Computed values

formula & system & theory & remark & intensity-weighted harmonic frequency ΣI_iω_i/ΣI_i [1/cm] \\
\hline
hydroxylated (101) face of α-cristobalite SiO$_2$ with 4.9 OH nm⁻² present as single silanols & band of the rock of CH3 bonded to O (6 modes per cell) at the reacting site after the step O-H* + Si(nPr)(OMe)3 → O-Si(OMe)3* + C3H8, 1.6 nm² supercell & rev-vdW-DF2 & such values missed their lab check in r2SCAN+rVV10; the product may have lower forms & 1166 \\